[HSE06] O5 Si1 Sr1 Ti1 (C2/c), point defect Ti_Si: trap level Et − Ev (+3/+2) = 0.73 eV, trap depth Ec − Et (+3/+2) = 3.79 eV
[r2SCAN] F6 Pt1 Zn1 (R-3): binding energy per atom relative to free atoms (SOC included) = 3.46 eV atom⁻¹
[r2SCAN] Co3 Sn2(0 0 1) surface (Pnma), top layer Sn, then 3 Co: workfunction = 4.40 eV
[r2SCAN] half-Heusler LiAlSi(1 0 0) surface, top layer a half-occupied layer of Si, then LiAl, from the bulk band edges: IP = 4.79 eV
[r2SCAN] antifluorite Li2Se(1 1 1) surface, top layer Li, then Se: surface energy σ = 0.34 J/m²
[HSE06] In2 O6 Te1(11-20) surface (P321), top layer 2 In, then 2 O, from the bulk band edges: electron affinity (EA) = 5.12 eV
[DD-RSH-CAM] Be2 K2 Na4 O5 (P42/mnm), point defect O_i (remark: further charges may be stable): trap level Et − Ev (0/-2) = 4.55 eV, trap depth Ec − Et (0/-2) = 2.07 eV
[r2SCAN] charge-ordered BaYCo2O5(0 1 2) surface, top layer a half-occupied layer of O, then 2 O, 2 O, Co, Ba2Y2Co2, Co, 2 O, 2 O, 2 O and 2 O: direction-averaged surface stress (tensile positive) = 1.4 N/m
[r2SCAN with HSE06 band edges] ordered In1.5Al0.5O3 (R-3), point defect V_Al, 3a position with (x, y, z) = (0, 0, 0) (remark: further charges may be stable): trap level Et − Ev (+2/+1) = 0.56 eV, trap depth Ec − Et (+2/+1) = 2.78 eV, trap level Et − Ev (+1/0) = 1.36 eV, trap depth Ec − Et (+1/0) = 1.97 eV, trap level Et − Ev (-2/-3) = 2.18 eV, trap depth Ec − Et (-2/-3) = 1.15 eV
[r2SCAN] Al3 La1 Ni2(1 1 1) surface (Cmcm), top layer NiAl2, then Al: workfunction = 4.36 eV
[r2SCAN] Nb3 Se4 (P63/m), single aluminum impurity atom (remark: it replaces Nb; with a chemical potential of -0.83 eV for the replaced atom): ΔH_sol (elemental solute reference) = 0.36 eV
[r2SCAN with HSE06 band edges] As2 Mg1 (I4122), point defect V_Mg, Δμ at the growth limit of lowest defect ΔHf (remark: further charges may be stable): formation energy at the VBM for charge state +2 = 1.84 eV, formation energy at the VBM for charge state +1 = 1.99 eV, formation energy at the VBM for charge state 0 = 2.12 eV, formation energy at the VBM for charge state -1 = 2.79 eV, formation energy at the VBM for charge state -2 = 3.51 eV
[r2SCAN with HSE06 band edges] Li8 Nb7 O24 Ta1 (R3), point defect Ta_Nb, 9b (0.0, 0.5, 0.28) (remark: further charges may be stable; Its formation energy is below zero at every Fermi level, so either the crystal takes up this defect in bulk, or a competing phase that would limit it isn't listed): FWHM at 300 K of the luminescence from electron capture by a centre of charge +4 = 0.97 eV
[HSE06] Cs3 O10 P1 U2(1 0 0) surface (C2/c), top layer O, then O, O and CsUP, from the bulk band edges: electron affinity (EA) = 2.53 eV
[HSE06] Cd3 S1 Se2 (Cc), point defect S_i: trap level Et − Ev (+1/0) = 0.42 eV, trap depth Ec − Et (+1/0) = 1.27 eV
[r2SCAN] delafossite CuRhO2(01-15) surface, top layer a half-occupied layer of Cu, then RhO2: surface energy σ = 1.55 J/m²